First-principles data

PBEsol run on ScCa2BiO6 (R3), shear strain of +2.25% between the [0001] and [11-20] directions finished: lowest optical phonon frequency at Γ (imaginary shown as negative) = 169.2 cm^-1, one-third of the trace of the high-frequency dielectric tensor = 4.941, long-wavelength index of refraction (isotropic average) = 2.223
EAM (force field) run on Ta4Cu3 (P6/mmm) finished: elastic stiffness coefficient c44 = 5.01 GPa, Poisson's ratio from the Hill-averaged bulk and shear moduli = 0.402, polycrystalline longitudinal sound velocity = 3.339 km/s, polycrystalline transverse sound velocity = 1.350 km/s, elastic Debye temperature θ_D = 183.1 K